First-principles data

* rhombohedral K4CuBr5 (R3m, rhombohedral): DFT (PBEsol) electron effective mass 0.48 m_e
* monoclinic NbP2 (C2/m, monoclinic), (001) biaxial strain, ε = +2%: DFT (PBEsol) volume 16.0 Å^3/atom
* SnGeSe2 (R-3m), +3% uniaxial strain along [11-20]: DFT (r2SCAN) energy difference ΔE with respect to the unstrained lattice 4.900 meV/atom, σ (uniaxial, tension positive) 2.183 GPa
* PuAl3 (Pm-3m), +1.5% biaxial strain in the (001) plane: DFT (PBEsol) electronic DOS in a window of about ±0.4 eV centered on the Fermi energy 1.102 states/eV per atom, max. Γ phonon freq. (computed cell) 287.4 1/cm, energy difference ΔE with respect to the unstrained lattice 4.729 meV/atom, average in-plane normal stress (+ tensile, − compressive) 2.554 GPa
* monoclinic Ti2VS3Se3 (Cm, monoclinic): r²SCAN+D3(BJ) (remark: doubtful: it includes the strain energy of another functional's geometry) formation energy from the elements -1.15 eV/atom
* tetragonal ErZrCo2 (P4/mmm, tetragonal): DFT (PBEsol) volume 16.4 Å^3/atom
* rhombohedral MgCoNi3O8 (R-3m, rhombohedral), (11-20) biaxial strain, ε = +3%: DFT (PBEsol) volume 10.5 Å^3/atom
* V2SSe3 (Pmn21): DFT (r2SCAN) (remark: doubtful: it includes the strain energy of another functional's geometry) formation energy from the elements -0.89 eV/atom
* β-GaSe (P63/mmc), +2% uniaxial strain along [11-20]: rev-vdW-DF2 energy difference ΔE with respect to the unstrained lattice 2.348 meV/atom, σ (uniaxial, tension positive) 1.552 GPa
* monoclinic MgCu2SiSSe3 (Cm, monoclinic), (001) biaxial strain, ε = -1.6%: WC m_h* (harmonic average over directions) 0.456 m_e
* trigonal Pb5CdSe3Te3 (P3m1, trigonal), (11-20) biaxial strain, ε = -4.5%: GFN1-xTB (tight binding) energy difference ΔE with respect to the unstrained lattice 47.02 meV/atom, average in-plane normal stress (+ tensile, − compressive) -6.471 GPa
* cubic Rb2PdH6 (Fm-3m, cubic): DFT (PBEsol) formation energy from the elements -0.28 eV/atom